Computed values

Within PBEsol, the (0001) surface of C40 NbSi2 (P6222) (6.6 Å film) is found to have a nearest-neighbor distance averaged over all atoms of 2.582 Å, a geometric slab thickness excluding atomic radii of 4.460 Å and a minimum interatomic distance of 2.553 Å.
Within PBEsol, the (100) surface of HfO2 (Pca21) (10.5 Å film) is found to have a nearest-neighbor distance averaged over all atoms of 1.999 Å, a geometric slab thickness excluding atomic radii of 10.14 Å and a minimum interatomic distance of 1.957 Å.
Within PBE, a (111) film of CeSn3 (about 8 Å thick, with Y for the outermost Ce) is found to have a nearest-neighbor distance averaged over all atoms of 3.253 Å, a thickness t measured between outermost atomic centres of 5.688 Å and a separation between a replacement atom and the closest atom in the rest of the thin film of 3.146 Å.
an AlGaIn₂P₄(112̄0) slab (P3m1, #156) (10.1 Å thick film) was studied in PBE, where its nearest-neighbor distance averaged over all atoms equals 2.427 Å, its geometric slab thickness excluding atomic radii equals 8.888 Å and its minimum interatomic distance equals 2.301 Å.
Within r2SCAN, a NaCl-type ThN(001) slab (7.7 Å thick film) is found to have a nearest-neighbor distance averaged over all atoms of 2.519 Å, a geometric slab thickness excluding atomic radii of 5.128 Å and a minimum interatomic distance of 2.475 Å.
Within PBEsol, an Al₂InP₂As(100) slab (Imm2, #44) (4.0 Å thick film) is found to have a nearest-neighbor distance averaged over all atoms of 2.357 Å, a geometric slab thickness excluding atomic radii of 2.631 Å and a minimum interatomic distance of 2.295 Å.
Within PBE, a TiGeSi(010) slab (Imm2, #44) (7.0 Å thick film) is found to have a nearest-neighbor distance averaged over all atoms of 2.655 Å, a geometric slab thickness excluding atomic radii of 5.419 Å and a minimum interatomic distance of 2.610 Å.
Within PBEsol, the (110) surface of B2 NiAl (Pm-3m) (12.1 Å film) is found to have a nearest-neighbor distance averaged over all atoms of 2.447 Å, a geometric slab thickness excluding atomic radii of 10.30 Å and a minimum interatomic distance of 2.388 Å.
an AlZn(112̄0) slab (R3̄m, #166) (5.7 Å thick film) was studied in PBE, where its nearest-neighbor distance averaged over all atoms equals 2.658 Å, its geometric slab thickness excluding atomic radii equals 4.197 Å and its minimum interatomic distance equals 2.642 Å.
Within PBEsol, a L10 AuPd(110) slab (6.0 Å thick film) is found to have a nearest-neighbor distance averaged over all atoms of 2.790 Å, a geometric slab thickness excluding atomic radii of 4.005 Å and a minimum interatomic distance of 2.779 Å.
Within r2SCAN, a Zn₄MgS₅(100) slab (Imm2, #44) (7.6 Å thick film) is found to have a nearest-neighbor distance averaged over all atoms of 2.288 Å, a geometric slab thickness excluding atomic radii of 6.101 Å and a minimum interatomic distance of 2.252 Å.
A two-dimensional crystal of VHfSe₂Te₂ (Pm, #6) (1 ML) was studied in PBE+D3(BJ), where its nearest-neighbor distance averaged over all atoms equals 2.622 Å, its thickness t measured between outermost atomic centres equals 3.447 Å, its unit cell dimension a equals 3.648 Å and its unit-cell parameter b equals 6.269 Å.
Within PBEsol, an Al₂GaIn₂P₅(112̄0) slab (R3m, #160) (6.0 Å thick film) is found to have a nearest-neighbor distance averaged over all atoms of 2.377 Å, a geometric slab thickness excluding atomic radii of 4.642 Å and a minimum interatomic distance of 2.317 Å.
Within PBEsol, a TiSiO₄(110) slab (Imm2, #44) (14.6 Å thick film) is found to have a nearest-neighbor distance averaged over all atoms of 1.658 Å, a geometric slab thickness excluding atomic radii of 14.27 Å and a minimum interatomic distance of 1.544 Å.
Within r²SCAN+D3(BJ), a two-dimensional crystal of Td-IrTaTe₄ (thickness of 2 layers) is found to have a nearest-neighbor distance averaged over all atoms of 2.694 Å, a thickness t measured between outermost atomic centres of 10.73 Å and an average layer-to-layer distance of 6.758 Å.
Within PBE, a RbCsFCl(110) slab (P4mm, #99) (9.5 Å thick film) is found to have a nearest-neighbor distance averaged over all atoms of 2.867 Å, a geometric slab thickness excluding atomic radii of 6.589 Å and a minimum interatomic distance of 2.631 Å.
Within PBEsol, a NbTaP₂(100) slab (Imm2, #44) (5.0 Å thick film) is found to have a nearest-neighbor distance averaged over all atoms of 2.441 Å, a geometric slab thickness excluding atomic radii of 3.351 Å and a minimum interatomic distance of 2.362 Å.
a B2 AlRu(110) slab (4.2 Å thick film) was studied in PBEsol, where its nearest-neighbor distance averaged over all atoms equals 2.566 Å, its geometric slab thickness excluding atomic radii equals 2.149 Å and its minimum interatomic distance equals 2.566 Å.
an AlInN₂(100) slab (Pna2₁, #33) (14.3 Å thick film) was studied in PBEsol, where its nearest-neighbor distance averaged over all atoms equals 1.920 Å, its geometric slab thickness excluding atomic radii equals 12.52 Å and its minimum interatomic distance equals 1.766 Å.
Within PBEsol, the (110) facet of carobbiite (KF) (3.8 Å thick film) is found to have a nearest-neighbor distance averaged over all atoms of 2.456 Å, a geometric slab thickness excluding atomic radii of 1.680 Å and a minimum interatomic distance of 2.456 Å.
a PtK₂Si₂(112̄0) slab (P3̄m1, #164) (5.7 Å thick film) was studied in r2SCAN, where its nearest-neighbor distance averaged over all atoms equals 2.606 Å, its geometric slab thickness excluding atomic radii equals 2.987 Å and its minimum interatomic distance equals 2.135 Å.
Within LDA, a Pd₄S(100) slab (P4̄2₁c, #114) (7.6 Å thick film) is found to have a nearest-neighbor distance averaged over all atoms of 2.265 Å, a geometric slab thickness excluding atomic radii of 6.609 Å and a minimum interatomic distance of 2.219 Å.
A sheet of Sn4Se5S3 (Cm) (2 layers) was studied in r²SCAN+D3(BJ), where its nearest-neighbor distance averaged over all atoms equals 2.634 Å, its thickness t measured between outermost atomic centres equals 9.340 Å and its average layer-to-layer distance equals 6.149 Å.
Within PBEsol, an In₂BrI(010) slab (Amm2, #38) (11.6 Å thick film) is found to have a nearest-neighbor distance averaged over all atoms of 3.020 Å, a geometric slab thickness excluding atomic radii of 9.468 Å and a minimum interatomic distance of 2.793 Å.